First-principles data

We ran r2SCAN meta-GGA on the (1 0 0) PbSn4Se5 surface (space group C2/m) (12.2 Å thick film) (remark: doubtful: the cells may differ in a second way, such as a distortion that only some of them made, so their differences needn't come from the stated change) and found that its valence band maximum below the vacuum level is 5.13 eV.
When the (10-10) facet of aluminum(III) oxide (Al2O3) (space group P63/mmc) (5.2 Å thick film) is calculated with sX-LDA, the valence band maximum below the vacuum level is 7.91 eV.
We ran DFT (PBEsol) on the (11-20) surface of KScS2 (space group R-3m) (5.7 Å film) and found that its valence band maximum below the vacuum level is 4.38 eV.
We ran SCAN on the (0 0 1) Pb4Se3Te surface (space group P21/m) (10.1 Å thick film) and found that its valence band maximum below the vacuum level is 4.97 eV.
When the (0 0 1) InGa2AlO6 surface (space group C2/c) (7.8 Å thick film) is calculated with DFT (PBEsol), the valence band maximum below the vacuum level is 6.34 eV.
We ran DFT-LDA on the (11-20) Al5PAsSb3 surface (space group R3m) (8.4 Å thick film) and found that its valence band maximum below the vacuum level is 5.12 eV.
We ran HSE06 hybrid DFT on the (0 1 0) Li2Ba2ThS5 surface (space group C2/m) (8.4 Å thick film) and found that its valence band maximum below the vacuum level is 5.36 eV.
When the (100) surface of CsRbSb2S4 (space group C2) (15.8 Å film) is calculated with optPBE-vdW, the valence band maximum below the vacuum level is 4.53 eV.
We ran r2SCAN+SOC on the (0 0 1) SbP5 surface (space group P21/m) (5.4 Å thick film) and found that its valence band maximum below the vacuum level is 5.15 eV.
We ran HISS on the (1 1 0) facet of dipotassium hexafluoronickelate (K2NiF6) (space group Fm-3m) (8.6 Å thick film) and found that its valence band maximum below the vacuum level is 11.08 eV.
We ran DFT (PBEsol) on the (11-20) CsKCd2P2 surface (space group P-3m1) (6.6 Å thick film) and found that its valence band maximum below the vacuum level is 3.78 eV.
We ran HLE16 on the (10-10) ScAl5N6 surface (space group P31m) (14.3 Å thick film) and found that its valence band maximum below the vacuum level is 6.91 eV.
When the (0 0 1) alpha-cristobalite germanium(IV) oxide surface (5.4 Å thick film) is calculated with DFT (PBEsol), the valence band maximum below the vacuum level is 8.09 eV.
When the (10-10) surface of InSbTe2 (space group R-3m) (6.4 Å film) is calculated with HISS, the valence band maximum below the vacuum level is 5.05 eV.
When the (010) surface of MgLa2ZrO6 (space group P21/c) (8.6 Å film) is calculated with TM, the valence band maximum below the vacuum level is 5.55 eV.
When the (11-20) surface of SrPtPdO6 (space group P312) (5.2 Å film) is calculated with DFT (PBEsol), the valence band maximum below the vacuum level is 6.38 eV.